With DFT-PBEsol, we obtain for Fe$_{7}$Ni (P$\bar{6}$m2, hexagonal) (uniaxially strained by -1% along [0001]) a mean transverse strain ε$_{trans}$ of 0.168 %. Calculations on Ni3AgN (Pm-3m) with PET-OMat-S (machine-learned potential) yield a Hill shear modulus of 63.21 GPa, an E$_{VRH}$ of 170.4 GPa, a second-order elastic constant C$_{11}$ of 290.3 GPa, a second-order elastic constant C$_{12}$ of 134.1 GPa, a second-order elastic constant C$_{13}$ of 134.3 GPa and a second-order elastic constant C$_{33}$ of 289.6 GPa.